two-step thermal ALD of Cu on Cu(111), with a [CuI]3 dose followed by a SiH(CH3)3 dose, doses: 10 Pa for 2 s then 100 Pa for 10 s, with 5 s purges by a mean-field microkinetic model on rev-vdW-DF2 (worse than guessing on published processes) (remark: this model missed its lab check; growth may be false or begin too cold, as the functionals may put it too far downhill; rests on which adsorbates are assumed to crowd each other; the film may be impure; the window has gaps) => ALD process window, max. temperature (50–400 °C scanned) 325 °C
thermal ALD of Ru on Ru(10-15) using Ru(acac)2(CO)2 and H2O, doses: 10 Pa for 2 s then 100 Pa for 10 s, with 5 s purges, acac: acetylacetonate by a mean-field microkinetic model on RPBE//rev-vdW-DF2 (worse than guessing on published processes) (remark: this model missed its lab check; every site acts as a step edge in the model; the model has no sink for the precursor's carbon, so any that stays limits growth; no sign that the precursor is stable) => ALD process window, max. temperature (50–400 °C scanned) 375 °C
Rh(η4-C4H6)Cp/purge/H2O/purge sequence for thermal ALD of Rh on Rh(100), doses: 10 Pa for 2 s then 100 Pa for 10 s, with 5 s purges by a mean-field microkinetic model on rev-vdW-DF2 (worse than guessing on published processes) (remark: this model missed its lab check; the precursor already loosens a ligand as it lands; the model has no sink for the precursor's carbon, so any that stays limits growth; no sign that the precursor is stable; saturation is unsure, as dense layers rebuild the surface; rests on which adsorbates are assumed to crowd each other; the precursor may go on decomposing, so the real window may end far lower; the film may be impure) => ALD process window, max. temperature (50–400 °C scanned) 400 °C